DFT results

## PH$_{3}$ adsorbed on hydroxylated α-Al$_{2}$O$_{3}$(0001) with 15.3 × 10¹⁴ bridging OH per cm², molecularly adsorbed at 0.73 per nm²
RPA@PBEsol//r2SCAN+rVV10 results
remark: not checked against measurements
adsorption energy, negative when adsorption is favourable: -0.19 eV